Simulation summary

At the r2SCAN+rVV10 shifted to the HSE06 gap level, CsRbSiSeS2 [#12] shows an energy at which direct absorption first reaches 1 per micrometre of 4.11 eV, a computed offset of the absorption onset above the band gap of 0.48 eV, an energy at which direct absorption first reaches 10 per micrometre of 4.62 eV, a linear absorption coefficient (direct transitions, 589 nm) of 0.00 per μm and a limiting efficiency of a 0.5-micrometre-thick solar cell based on the direct absorption spectrum of 0.0 %.
According to r2SCAN shifted to the HSE06 gap, GdClF2 [#63] has an energy at which direct absorption first reaches 1 per micrometre of 6.62 eV, a computed offset of the absorption onset above the band gap of 0.20 eV, an energy at which direct absorption first reaches 10 per micrometre of 7.41 eV, a linear absorption coefficient (direct transitions, 589 nm) of 0.00 per μm and a limiting efficiency of a 0.5-micrometre-thick solar cell based on the direct absorption spectrum of 0.0 %.
At the r2SCAN shifted to the HSE06 gap level, Na3Li2AgCl6 [C2/m] shows an energy at which direct absorption first reaches 1 per micrometre of 5.88 eV, a computed offset of the absorption onset above the band gap of 0.90 eV, an energy at which direct absorption first reaches 10 per micrometre of 6.89 eV, a linear absorption coefficient (direct transitions, 589 nm) of 0.00 per μm and a limiting efficiency of a 0.5-micrometre-thick solar cell based on the direct absorption spectrum of 0.0 %.
According to r2SCAN+U shifted to the HSE06 gap, lithium iron(III) diphosphate (LiFeP2O7) [#4] has an energy at which direct absorption first reaches 1 per micrometre of 4.17 eV, a computed offset of the absorption onset above the band gap of 0.00 eV, an energy at which direct absorption first reaches 10 per micrometre of 4.22 eV, a linear absorption coefficient (direct transitions, 589 nm) of 0.00 per μm and a limiting efficiency of a 0.5-micrometre-thick solar cell based on the direct absorption spectrum of 0.0 %.